Simulation summary

* Ga at the coincidence interface of Cu(111) with N-terminated TiN(111), one solute atom per 0.66 nm², matched at 4:3 surface cells, rotated by 30°, TiN strained by -2.4% and -2.4%: r²SCAN (remark: not checked against measurements; an idealized interface, with no sites tried inside the TiN) free-surface segregation energy of a substitutional solute in bulk copper, segregated to the TiN fracture surface (negative if bound) -0.78 eV
* interfacial Ge in the Cu(111)/Ta-TaN(0001) coincidence interface (Ta-terminated TaN, WC structure type), solute coverage 1 atom per 0.66 nm², 4:3 coincidence cell, 30° rotation, TaN strained -0.6% and -0.6%: r²SCAN (remark: not checked against measurements; an idealized interface, with no sites tried inside the TaN; the host has moments that may be an artifact; the conductor would break within itself first) free-surface segregation energy of a substitutional solute in bulk copper, segregated to the TaN fracture surface (negative if bound) -1.13 eV
* grain-boundary Mo in fcc Cu (Σ27 symmetric tilt, (115) plane, [1-10] axis), areal solute density 1/1.00 nm⁻²: r²SCAN (remark: not checked against measurements) segregation energy to the free surface, referenced to a substitutional solute in bulk Cu, most favourable site on either fracture surface (negative favours segregation) -0.19 eV
* S at the coincidence-site interface formed by joining Cu(111) to Mo(110), 1 solute per 1.11 nm², 10:8 surface unit cell match, twist angle 5.3°, Mo strain 0.3% and -1.7%: r²SCAN (remark: not checked against measurements; an idealized interface, with no sites tried inside the Mo; the conductor would break within itself first) free-surface segregation energy of a solute from a substitutional site in bulk Cu to the Cu fracture surface (negative if bound) -2.22 eV
* P at the coincidence-site interface formed by joining Cu(111) to Ti(0001), 1 solute per 0.66 nm², 4:3 surface unit cell match, twist angle 30°, Ti strain -0.6% and -0.6%: r²SCAN (remark: not checked against measurements; an idealized interface, with no sites tried inside the Ti; the conductor would break within itself first) free-surface segregation energy E_seg (substitutional site in bulk Cu → Ti fracture surface, negative if bound) -2.23 eV
* Au segregant at the coincidence interface between Cu(111) and β-Si3N4(0001), solute coverage 1 atom per 0.50 nm², 9:1 coincidence cell, 0° rotation, Si3N4 strained -0.3% and -0.3%: r²SCAN (remark: not checked against measurements; an idealized interface, with no sites tried inside the Si3N4; the fracture surfaces are metastable; may not be fully relaxed; the conductor would break within itself first; includes a transfer of charge that parted faces wouldn't have) free-surface segregation energy of a substitutional solute in bulk copper, segregated to the Si3N4 fracture surface (negative if bound) 0.66 eV